First-principles data

Q: What does r2SCAN meta-GGA give for a random alloy of Cr0.5Ni0.5B in Cmcm?
A: The enthalpy of mixing is 48.9 meV atom⁻¹, the interaction parameter of mixing Ω_mix is 0.391 eV per shared site, the crystal density is 6.70 g/cc and the (V − V_Vegard)/V_Vegard is 1.4 %.

Task: estimate the r2SCAN meta-GGA result for a randomly mixed alloy of SrSn0.375Zr0.625O3 in I4/mcm, No. 140 (remark: The cell didn't keep the structure that is given, since the atoms of one kind of site moved 0.33 Å together, so its values are those of a distorted form).
Answer: enthalpy of mixing -12.6 meV atom⁻¹, interaction parameter of mixing Ω_mix -0.268 eV per shared site, crystal density 5.76 g/cc and (V − V_Vegard)/V_Vegard 0.1 %

Task: estimate the r2SCAN meta-GGA result for a randomly mixed alloy of Y0.75La0.25VO4 in I4_1/amd, No. 141.
Answer: enthalpy of mixing 6.9 meV atom⁻¹, interaction parameter of mixing Ω_mix 0.219 eV per shared site, crystal density 4.35 g/cc and (V − V_Vegard)/V_Vegard 0.0 %

Q: What does r²SCAN+rVV10 give for a randomly mixed alloy of Nb3TeS3 in P6_3/m, No. 176?
A: The enthalpy of mixing is 47.9 meV atom⁻¹, the interaction parameter of mixing Ω_mix is 0.447 eV per shared site, the crystal density is 5.69 g/cc and the (V − V_Vegard)/V_Vegard is 0.6 %.

Q: What does r2SCAN meta-GGA give for a randomly mixed alloy of BaZr0.5Si0.5(PO4)2 in C2/m, No. 12?
A: The enthalpy of mixing is 18.0 meV atom⁻¹, the interaction parameter of mixing Ω_mix is 0.863 eV per shared site, the crystal density is 3.89 g/cc and the (V − V_Vegard)/V_Vegard is 0.3 %.

Q: What does r²SCAN+U give for a randomly mixed alloy of Mn0.75Mo0.25O2 in P4_2/mnm, No. 136?
A: The enthalpy of mixing is -17.0 meV atom⁻¹, the interaction parameter of mixing Ω_mix is -0.272 eV per shared site, the spin magnetisation per atom is 0.92 μ_B/atom, the crystal density is 5.33 g/cc and the (V − V_Vegard)/V_Vegard is 3.1 %.

Q: What does r2SCAN meta-GGA give for a randomly mixed alloy of CrNbB3 in Cmcm, No. 63?
A: The enthalpy of mixing is 62.7 meV atom⁻¹, the interaction parameter of mixing Ω_mix is 0.627 eV per shared site, the crystal density is 6.39 g/cc and the (V − V_Vegard)/V_Vegard is 2.6 %.

Task: estimate the r2SCAN meta-GGA result for a randomly mixed alloy of CuIn0.375Al0.625Se2 in I-42d, No. 122.
Answer: enthalpy of mixing 6.2 meV atom⁻¹, interaction parameter of mixing Ω_mix 0.105 eV per shared site, crystal density 5.15 g/cc and (V − V_Vegard)/V_Vegard -0.1 %

Task: estimate the r²SCAN+rVV10 result for a random alloy of Pb0.25Mn0.75S in Fm-3m.
Answer: enthalpy of mixing 77.7 meV atom⁻¹, interaction parameter of mixing Ω_mix 0.828 eV per shared site, crystal density 5.30 g/cc and (V − V_Vegard)/V_Vegard 2.6 %

Q: What does r2SCAN meta-GGA give for a randomly mixed alloy of Pt3In0.75Zn0.25 in Pm-3m, No. 221?
A: The enthalpy of mixing is 6.9 meV atom⁻¹, the interaction parameter of mixing Ω_mix is 0.148 eV per shared site, the crystal density is 18.03 g/cc and the (V − V_Vegard)/V_Vegard is 0.1 %.

Task: estimate the r2SCAN meta-GGA result for a randomly mixed alloy of CuFe0.5Ga0.5S2 in I-42d, No. 122.
Answer: enthalpy of mixing 7.3 meV atom⁻¹, interaction parameter of mixing Ω_mix 0.117 eV per shared site, spin magnetisation per atom 0.00 μ_B/atom, crystal density 4.31 g/cc and (V − V_Vegard)/V_Vegard 0.4 %

Q: What does r2SCAN meta-GGA give for a randomly mixed alloy of Ba3Nb1.5As0.5O8 in R-3m, No. 166?
A: The enthalpy of mixing is 1.3 meV atom⁻¹, the interaction parameter of mixing Ω_mix is 0.044 eV per shared site, the crystal density is 5.39 g/cc and the (V − V_Vegard)/V_Vegard is -0.1 %.